Computed values

The (101) surface of MnFe2Ge2 [Pmma] was studied in r²SCAN, where its surface energy equals 1.44 J/m².